Task: estimate the r2SCAN on r2SCAN+rVV10 geometries result for a surface Hf atom (bonded to 6 O, and to S of the adsorbate; 3.3 Å below the adsorbate-free surface's top heavy atom) beside intact adsorbed EtSH on amorphous HfO2 with a surface OH density of 6.7 nm⁻² (surface coverage 0.84 nm⁻²) (remark: one small patch, and a learned potential made the glass).
Answer: Bader charge on Hf in the ground state 2.60 e and Bader charge of Hf with the core hole (hole charge included) 2.72 e